First-principles data

LaPd3Al5 (#63)
functional: r²SCAN
unscreened intraband plasma energy: 4.15 eV
lowest of the three principal unscreened plasma energies: 2.74 eV
lowest plasmon energy ħω_pl: 14.31 eV
LSPR quality factor −ε′/ε″ (λ = 633 nm): 0.54
absorptance averaged over the solar spectrum in the opaque limit: 37 %
daylight transmission at 10 nm thickness: 38 %

SnAs3 (#25)
functional: r²SCAN
Drude plasma frequency: 6.00 eV
rms Fermi velocity ⟨v_F²⟩^(1/2): 10.1 ×10⁵ m/s
ρ0 × λ: 15.1 ×10⁻¹⁶ Ω m²
minimum plasma frequency: 3.48 eV
largest principal value of ωp: 8.92 eV
figure of merit ρλ along the optimal transport axis: 7.61 ×10⁻¹⁶ Ω m²